HSE03 run on ordered Sn0.5Ge0.5Se0.25S1.75, freestanding sheet (remark: doubtful: it includes the strain energy of another functional's geometry) finished: ΔE_mix vs. isostructural 2D SnGeSe4 and 2D SnGeS4 = 1.022 meV per atom
PBE+D3(BJ) run on ordered Sn0.5Ge0.5Se1.25S0.75, freestanding sheet (remark: doubtful: it includes the strain energy of another functional's geometry) finished: ΔE_mix vs. isostructural 2D SnGeSe4 and 2D SnGeS4 = 0.168 meV per atom
SCAN run on ordered Sn0.5Ge0.5Se1.5S0.5, freestanding sheet (remark: doubtful: it includes the strain energy of another functional's geometry) finished: ΔE_mix vs. isostructural 2D SnGeSe4 and 2D SnGeS4 = 0.562 meV per atom
SCAN run on ordered Sn0.5Ge0.5Se0.75S1.25, freestanding sheet (remark: doubtful: it includes the strain energy of another functional's geometry) finished: ΔE_mix vs. isostructural 2D SnGeSe4 and 2D SnGeS4 = -1.212 meV per atom
PBE+D3(BJ) run on SnGeSe2S2, sheet (remark: doubtful: it includes the strain energy of another functional's geometry) finished: ΔE_mix vs. isostructural 2D SnGeSe4 and 2D SnGeS4 = -2.983 meV per atom